HSE06 hybrid DFT predicts that an N vacancy with added F near the interface of Al2O3 on GaN(0001) (depth 1.5 Å in the GaN, Ga-polar (0001) face against Al₂O₃, interface 1) (remark: one site in one model; a metastable level; this method missed its lab check) has a thermodynamic charge transition level ε(+2/+1) referenced to the GaN valence band maximum of 2.60 eV and a thermodynamic charge transition level ε(+1/0) referenced to the GaN valence band maximum of 1.81 eV.